First-principles data

At the mBEEF level, ScRhNiIn (F-43m) shows a formation enthalpy of -0.67 eV per atom.

According to AM05, NbTi2SiC4 (P3m1) has a formation enthalpy of -0.01 eV per atom.

At the GGA-PBEsol level, TaWRu4Ir2 (C2/m) shows a formation enthalpy of -0.28 eV per atom.

At the WC level, Mn3B4 (Immm) (remark: doubtful: it includes the strain energy of another functional's geometry) shows a formation enthalpy of -0.40 eV per atom. Measurements on it find a formation enthalpy of -236.4 kJ/mol (orthorhombic, 298 K).

At the PBEsol+D3 level, Zn6S5Se (P31m) (remark: doubtful: it includes the strain energy of another functional's geometry) shows a formation enthalpy of -0.84 eV per atom.

At the SCAN+rVV10 level, Rb2AsBr5 (I4mm) shows a formation enthalpy of -1.43 eV per atom.

At the OFR2 level, ScPd4CuGa2 (P4/mmm) shows a formation enthalpy of -0.63 eV per atom.

According to SCAN+rVV10, RbLi2SeCl (I4mm) (remark: doubtful: the cell isn't fully relaxed) has a formation enthalpy of -1.71 eV per atom.